Calculated properties

## NaBO2 (space group Cmc21), +3% axial strain in the [010] direction
DFT-HSE06 results
longest center-to-vertex distance in the Na coordination polyhedron: 2.389 Å
mean transverse strain ε_trans: -1.780 %

## Na2InGaH4 (space group Amm2), +0.8% uniaxial strain along [001]
DFT-r2SCAN results
longest center-to-vertex distance in the Na coordination polyhedron: 2.607 Å
mean transverse strain ε_trans: -0.087 %

## NaLi2Zr3Rh3Sn3 (space group Imm2)
DFT-HSE06 results
longest center-to-vertex distance in the Na coordination polyhedron: 2.848 Å